With GGA-PBEsol, we obtain for Zn$_{4}$P$_{2}$SbAs$_{5}$ in Cm an alloy formation enthalpy from the Cmc21 parent compounds Zn$_{2}$PSb$_{3}$ and Zn$_{2}$PAs$_{3}$ of -2.057 meV atom⁻¹.